r2SCAN+rVV10 gives orthorhombic PdSn3O8 in Cmmm, No. 65 a calculated band gap of 1.05 eV.
HSE06 gives NiHf3S6 in Pnma a calculated least direct gap of 1.35 eV and a calculated band gap with spin-orbit coupling of 1.28 eV.
r2SCAN predicts that a dilute O solute in monoclinic Nb7Mo2C8 in C2/m, No. 12 has a heat of solution of O on C's site of -2.48 eV, a heat of solution of O on C's site at saturation of 1.06 eV and a change of volume by one atom of O on C's site of -0.3 Å³.
r2SCAN gives orthorhombic HfTiNbC3 in Imm2, No. 44 a volume of 11.3 Å³ per atom.
r2SCAN predicts that the (0 0 1) monoclinic Mo3GaSi5 surface in C2, No. 5 has a surface energy of 2.12 J/m².
r2SCAN+rVV10 predicts that Pb3Bi4Te6 in R-3m has a magnetic moment of 0.00 μB per atom.
r2SCAN predicts that the (110) surface of YHf2WRe5 in Cmcm has a surface energy of 2.75 J/m².
r2SCAN+rVV10 predicts that monoclinic La2C2N in C2/m, No. 12 has a surface energy of the lowest termination of the easiest face of 0.81 J/m² and a work function of the lowest termination of the easiest face of 2.27 eV.
r2SCAN+U gives monoclinic Mo3O8 in P21, No. 4 a formation energy of -1.94 eV per atom.
r2SCAN gives the (111) surface of La2MgO4 in Pbam a surface energy of 0.75 J/m².
r2SCAN predicts that the (1 0 -1) monoclinic manganous phosphate surface in P21/c, No. 14 has a surface energy of 0.64 J/m².
PBEsol gives the (1 1 0) tetragonal TaNb4S4 surface in I4/m, No. 87 a surface energy of 1.04 J/m².